{"compound": "spinel Ge2N4Si", "method": "PBEsol", "remark": "doubtful", "energy relative to the Imma phase (form 1) [meV per atom]": 79.94}
{"compound": "rhombohedral GaInO4Zn", "space_group": "R3m", "method": "PBEsol", "energy relative to the Imma phase (form 1) [meV per atom]": -22.35}